Calculated properties

compound & space group & case & theory & result \\
\hline
ordered Cd0.5Zn0.5Te & No. 160 & - & PET-MAD-S 1.6 (machine-learned potential) & atomic volume 31.8 Å³ per atom \\
Ti3Nb2N5 (titanium niobium nitride) & No. 139 & (110) slab, film 8.6 angstroms in thickness & PBEsol & work function 2.97 eV \\
FeVO3 & R3c & - & r²SCAN+rVV10 & density of electronic states g(E) within roughly 0.4 eV on either side of the Fermi level 0.710 states/eV per atom; spin polarization near the Fermi level 17.98 %; maximum local spin moment 3.878 μ_B \\
Sb2O3(001) slab & No. 56 & film 5.4 angstroms in thickness & MACE-MPA-0+D3(BJ) (machine-learned potential) & γ_surf 0.79 J/m² \\